## W3MoP4Br4, 2D form
SevenNet-0+D3(BJ) (machine-learned potential) results
remark: doubtful: the cell and its end members may not have kept one structure
mixing energy relative to isostructural MoPBr and WPBr sheets: -1.006 meV per atom